DFT results

rev-vdW-DF2 gives adsorbed cyclo[C(C(CH2)2)CCHC(CH3)CHCH] on the Ru(10-15) surface a nearest surface Ru distance from adsorbate C of 2.04 Å, a nearest surface Ru distance from adsorbate H of 1.96 Å, a d(C–H) in the adsorbate of 1.15 Å and a largest C-C bond length inside the adsorbate of 1.51 Å.